Computed values

At the PBE level, Na2BiSbSe4 in Imma shows a mean separation ⟨d⟩ between antimony and its 6 closest neighbors of 2.922 Å.
According to r²SCAN+rVV10, FeMnP₂S₆ in C2 has a calculated Eg of 0.0 eV.
According to PBE, Mg substituting for Al (site 2 of 2) in InGaAl2O6 in R3 (1 in 8) has a ΔE_sub of 3.0 eV.
At the PBEsol level, ordered Ge₀.₂₅Sn₀.₇₅O₂ in P2/m shows a volume per atom of 11 Å^3/atom.
At the MACE-MPA-0+D3(BJ) (machine-learned potential) level, ordered Ba₀.₅Ca₀.₅HfO₃ in I4̄2m shows a formation energy of -3.6 eV atom⁻¹.
According to PET-MAD-S 1.6+D3(BJ) (machine-learned potential), Zn incorporated on the In sublattice in InGaAsBi in R3m (1/7 substitution) has a ΔE_sub of 0.3 eV.
At the PBEsol level, C15 V₂Zr in Fd3̄m shows an average DOS within approximately ±0.4 eV of the Fermi level of 1.789 states/eV per atom.
At the SevenNet-l3i5 (machine-learned potential) level, the neutral O interstitial in Hf₂Al₄C₅ in R3̄m (33-atom supercell, referenced to the pure elements) shows a formation enthalpy of -0.7 eV.
According to rVV10, a (10-10) film of PtPb (about 11 Å thick) (remark: doubtful: the k-mesh, or the interpolation on it, may be too coarse) has an average DOS within approximately ±0.2 eV of the Fermi level of 0.514 states/eV per atom.
At the PBE level, Ta₃Zr₂ in R3̄m shows an average DOS within approximately ±0.2 eV of the Fermi level of 1.626 states/eV per atom.
According to PET-OMat-S (machine-learned potential), PbGe in F4̄3m has a volume per atom of 34 Å^3/atom.
According to HSE06@PBE, the (010) surface of NaAlO2 in Pna21 (7.1 Å film) has a calculated Eg of 4.6 eV.